DFT results

formula, symmetry, case, theory, remark, result
CrGa, Pm-3m, -, r²SCAN-L, -, "near-Fermi-level density of states (DOS, window half-width ≈ 0.4 eV) 0.520 states/eV per atom; max. atomic spin moment ms 3.355 Bohr magnetons"
Mo5CrTa6, Immm, +1.5% isotropic strain within the (010) plane, hybrid DFT (HSE06), -, "near-Fermi-level density of states (DOS, window half-width ≈ 0.4 eV) 0.682 states/eV per atom; strain-induced change in total energy 8.929 meV atom⁻¹; average in-plane stress (σxx + σyy)/2 (tensile > 0) 5.851 GPa"
Y2LuHf3Ir6, Immm, -, hybrid DFT (HSE06), -, "near-Fermi-level density of states (DOS, window half-width ≈ 0.4 eV) 0.395 states/eV per atom"
SnGaMn, I4/mmm, "collinear AFM, moments changing sign from one (110) plane to the next", DFT (PBEsol), -, "near-Fermi-level density of states (DOS, window half-width ≈ 0.4 eV) 0.720 states/eV per atom; max. atomic spin moment ms 2.066 Bohr magnetons; E − EFM (FM-initialized reference) 54.44 meV per Mn atom"
V2Nb2Ti3N7, R3m, under 10 GPa pressure, DFT (PBEsol), -, "near-Fermi-level density of states (DOS, window half-width ≈ 0.4 eV) 0.543 states/eV per atom"
Au3Cr, P63/mmc, parallel (FM) spin order, optB86b-vdW, -, "near-Fermi-level density of states (DOS, window half-width ≈ 0.4 eV) 0.627 states/eV per atom; spin polarization near EF 32.89 %; max. atomic spin moment ms 3.731 Bohr magnetons"
NiCr4InSe8, F-43m, -, DFT (r2SCAN), "doubtful: the run may have ended in a false, metastable or unconverged electronic or spin state", "near-Fermi-level density of states (DOS, window half-width ≈ 0.4 eV) 0.307 states/eV per atom; spin polarization near EF -67.88 %; max. atomic spin moment ms 3.072 Bohr magnetons"
Ni5Co7, Pmm2, uniaxial strain ε = +2% along [001], DFT (PBEsol), -, "near-Fermi-level density of states (DOS, window half-width ≈ 0.4 eV) 1.149 states/eV per atom; spin polarization near EF -62.55 %; max. atomic spin moment ms 1.697 Bohr magnetons; strain-induced change in total energy 2.611 meV atom⁻¹; uniaxial stress (+ tensile, − compressive) 3.902 GPa"
Ni6SiGe, R-3m, uniaxial strain ε = +0.5% along [0001], DFT (PBEsol), -, "near-Fermi-level density of states (DOS, window half-width ≈ 0.4 eV) 0.657 states/eV per atom; strain-induced change in total energy 0.224 meV atom⁻¹; uniaxial stress (+ tensile, − compressive) 1.639 GPa"
Al8NbTi3, Cm, "uniaxially strained by +2% along [010], zero transverse strain", DFT (r2SCAN), -, "near-Fermi-level density of states (DOS, window half-width ≈ 0.4 eV) 0.411 states/eV per atom; strain-induced change in total energy 3.784 meV atom⁻¹; uniaxial stress (+ tensile, − compressive) 4.076 GPa"
Ga7P2Bi4Sb, R3m, -, MS0, -, "near-Fermi-level density of states (DOS, window half-width ≈ 0.4 eV) 0.103 states/eV per atom"
GaInAs2, P4/mmm, -, DFT (r2SCAN), -, "near-Fermi-level density of states (DOS, window half-width ≈ 0.4 eV) 0.527 states/eV per atom"